| Formula | System | Theory | Remark | Isotropic hyperfine coupling to arsenic-75 [MHz] | Axial hyperfine interaction parameter b for ⁷⁵As (where A∥ = a + 2b) [MHz] |
|---|---|---|---|---|---|
| ZB gallium arsenide | gallium–oxygen complex (Ga_As–O_As), charge 0, spin 1/2, about C1 symmetry, nucleus: As with 4 Ga at 2.44 to 2.60 Å, 3.8 Å from the atom with the most spin | DD-PBE0 on HSE06 geometries | the isotropic part lacks core polarization | 39.5 | 8.57 |